Calculated properties

WHf3Se8 (Pmm2) by DFT (LDA) (remark: doubtful: it includes the strain energy of another functional's geometry) → formation energy -0.95 eV/atom
HfAgGa2 (P4/mmm), Pt substituting for Ag, 12.5% Pt by DFT-PBE → density of states within about 0.4 eV of the Fermi level 0.377 states/eV per atom
CdF2, neutral Cd vacancy in a sheet, 36-atom cell, F-rich by SevenNet-0 (machine-learned potential) → formation energy -1.54 eV
Sn2GeSi2CN8 (Pm) by LAK (remark: doubtful: it includes the strain energy of another functional's geometry) → energy of mixing from Sn2GeSi3N8 and Sn2GeC3N8 in the Pm structure -9.614 meV/atom
GaAl₃Be₂O₈ (Pm), neutral point defect V_O (site 6 of 8), 42-site supercell, all Δμ = 0 relative to the elemental phases by DFT-PBE → formation energy 6.57 eV
MoWTe₄, 2D sheet by DFT-PBEsol → ionization energy 4.84 eV
TiPdZn2 (P4/mmm), (110) surface, 6.4 Å film by DFT-PBE → work function 4.40 eV
MoWSi₄ (C2/m), (100) slab, 11.7 Å slab by DFT-PBEsol → mean distance to the nearest neighbour 2.552 Å, distance between the film's outermost nuclei 10.25 Å, shortest distance between two atoms 2.515 Å
Al₂NiCo, slab model of the (110) surface, approximately 10 Å thick by DFT-PBEsol → density of states within about 0.2 eV of the Fermi level 0.587 states/eV per atom, spin polarisation near the Fermi level 7.11 %, largest spin moment on one atom 0.264 μB
wurtzite boron nitride, (11-20) slab, 7.6 Å slab by HSE06@PBE → calculated band gap 5.46 eV; vs measured: bulk BN (hexagonal, P63/mmc): band gap = 5.8 eV (direct)
B₄N₃P (R-3m), 2D sheet, thickness of 5 layers by PBE+D3 (remark: doubtful) → ionization energy 5.76 eV
IrMnB₄ (Pmm2), (110) slab, 9.7 Å slab by DFT-PBE (remark: doubtful) → work function 5.22 eV